First-principles data

Formula  Case  Functional  Remark  Result
Ru(0001), with a quarter layer of O in hcp hollows (2×2)  surface Ru atom (bonded to H and 9 Ru; 1.3 Å below the adsorbate-free surface's top heavy atom) beside the adsorbed product of the step Ti(NMe2)4 → Ti(NMe2)3* + NMe2*, coverage 0.99 per nm²  r2SCAN+rVV10  the product may have lower forms  Ru-H bond distance 2.02 Å; d_min(Ru–Ru) 2.53 Å; length of the longest ruthenium–ruthenium bond 2.72 Å
clean (110) surface of RuAl  surface Ru atom (bonded to H, 6 Al and 4 Ru; 0.1 Å above the adsorbate-free surface's top heavy atom) beside reacted EtSH (split into C2H5S (on Ru) and H (on Ru)), coverage 1.00 per nm²  r2SCAN+rVV10  other products may be lower  Ru-H bond distance 1.84 Å; minimum bond distance r_min(Ru–Al) 2.57 Å; d_max(Ru–Al) 2.62 Å; d_min(Ru–Ru) 2.96 Å; length of the longest ruthenium–ruthenium bond 3.04 Å